AlCl3 on the Al/Ir-terminated (110) surface of IrAl at an initial F coverage of 9.8 atoms nm⁻² (surface cell area 1.02 nm²) was studied in r²SCAN+rVV10//rev-vdW-DF2 (remark: the same calculation in rev-vdW-DF2 missed its lab check on clean surfaces; the surface itself rearranges; the layer rearranges into a lower form than its reference; an adsorbed state may be short-lived; it may split as it lands; the layer has a lower arrangement that the search missed; the search may have missed a lower arrangement of the layer; may include a further rebuilding of the surface), where its adsorbate binding energy (negative = attractive) equals -2.60 eV.